[r2SCAN+U] MgV6O15 [P1, No. 1]: density of states at the Fermi level = 0.046 per eV per atom
[GW (G₀W₀@r2SCAN)] Ba3YIrO6 [R-3c, No. 167]: calculated band gap Eg = 3.6 eV
[r2SCAN+rVV10] TlUTiTe5 [Pmma, No. 51]: average volume per atom = 32 Å³ per atom
[r2SCAN shifted to the HSE06 gap] NdBi2O4I [P4/mmm, No. 123]: n∞ = 2.43, optical dielectric constant = 5.89, refractive index at 589 nm = 2.59, birefringence Δn at long wavelengths = 0.135, birefringence at 589 nm = 0.185, threshold energy for direct absorption of 1 per micrometer = 2.53 eV
[r2SCAN] Y2NiGe6 [Amm2, No. 38]: 44 component of the elastic stiffness tensor in Voigt notation = 63.7 GPa, 55 component of the elastic stiffness tensor in Voigt notation = 54.1 GPa, 66 component of the elastic stiffness tensor in Voigt notation = 68.6 GPa
[r2SCAN] Ti5Au6Zn [Immm, No. 71]: average volume per atom = 17 Å³ per atom
[r2SCAN+rVV10] Rb2Li4BiSb [Pmm2, No. 25], 121Sb Mössbauer parameters: Sb Mössbauer isomer shift with respect to InSb = 1.65 mm/s, eQV_zz(Sb) = -2.89 mm/s, antimony electric field gradient (Vzz) = 6.59 ×10²¹ V/m², antimony electric field gradient (EFG) asymmetry parameter = 0.33
[r2SCAN] Ag3Zn [P4/mmm]: number of electrons in occupied 4d states per Ag atom = 9.9, barycentre of the filled part of the Ag 4d band referenced to the Fermi energy = -5.00 eV, number of electrons in occupied 3d states per Zn atom = 10, barycentre of the filled part of the Zn 3d band referenced to the Fermi energy = -7.82 eV
[r2SCAN] Ca2RuPt3Si4 [P-4m2]: free-carrier plasma frequency = 4.18 eV, Fermi velocity vF (rms) = 5.34 ×10⁵ m/s, ρ0 × λ = 16.2 ×10⁻¹⁶ Ω m², ωp,min = 3.15 eV, plasma frequency along the direction where it is highest = 4.62 eV, product of resistivity and electron mean free path along the most favourable axis = 13.3 ×10⁻¹⁶ Ω m²
[r2SCAN+rVV10] CsLuBeSe3 [Cmcm]: average volume per atom = 28 Å³ per atom
[r2SCAN shifted to the HSE06 gap with spin–orbit coupling] Bi3PoCl7 [P3m1, No. 156]: calculated optical absorption onset relative to Eg = 0.36 eV, threshold energy for direct absorption of 10 per micrometer = 2.04 eV, direct contribution to the absorption coefficient at 589 nm = 16 per μm, theoretical maximum power conversion efficiency of a 0.5 μm thick solar cell from direct absorption = 18.2 %
[r2SCAN] Sm2EuBeO5 [P2_1/c, No. 14]: europium electric field gradient (Vzz) = 9.00 ×10²¹ V/m², europium electric field gradient (EFG) asymmetry parameter = 0.20, absolute value of the nuclear quadrupole coupling constant of europium = 197 MHz, frequency of the uppermost Eu NQR line = 58.5 MHz, beryllium electric field gradient (Vzz) = -0.20 ×10²¹ V/m², beryllium electric field gradient (EFG) asymmetry parameter = 0.84
[r2SCAN] LaGaGe2 [P-3m1, No. 164]: spectral width of the hyperbolic regime = 0.00 eV, mean imaginary dielectric constant ε₂ due to interband transitions at wavelengths of 800 to 2500 nm = 34
[r2SCAN] Au7ZnAl2 [I4/mmm, No. 139]: ⟨q_Bader⟩(Au) = -0.70 e, ⟨q_Bader⟩(Zn) = 0.70 e, ⟨q_Bader⟩(Al) = 2.08 e
[r2SCAN] MgNiGa [Imma, No. 74]: nickel 3d density of states at the Fermi energy per eV per nickel atom = 0.38, gallium 4s density of states at the Fermi energy per eV per gallium atom = 0.029, gallium 4p density of states at the Fermi energy per eV per gallium atom = 0.33
[r2SCAN] Mg5PdAg2 [Pbam, No. 55]: ⟨q_Bader⟩(Mg) = 1.47 e, ⟨q_Bader⟩(Pd) = -2.83 e, ⟨q_Bader⟩(Ag) = -2.26 e